Calculated properties

At the r²SCAN-L level, Be2HgZnS4 in Cm shows a hole mass (harmonic mean over directions) of 0.556 m_e.

According to HSE06, Sn2GeSi in I-42d has a computed band gap of 0.60 eV.

According to r2SCAN, Sc₂Hf₃N₄ in P3̄m1 has a volume of 12.8 Å³ per atom.

At the r2SCAN level, the (112̄0) facet of CaZnOS in P6₃mc (5.6 Å thick) shows an ionization energy of 5.30 eV.

According to PBEsol, TaNb₃Ru₆ in Amm2 has a formation energy of -0.13 eV per atom.

According to r²SCAN+SOC, the (10-10) surface of SrLa2Cu6 in P6/mmm (19.1 Å film) (remark: doubtful: it includes the strain energy of another functional's geometry) has a surface energy of 1.20 J/m².

According to PBEsol, B1 InN has a density of states within about 0.4 eV of the Fermi level of 0.106 states/eV per atom.

At the PBEsol+D3(BJ) level, a neutral missing bismuth atom (VBi) (4-fold site) in CsMg₄Bi₃ in P4/mmm (periodic cell with 32 atoms) shows a net spin moment of the cell of 0.999 μB and a largest spin moment on one atom of 0.047 μB.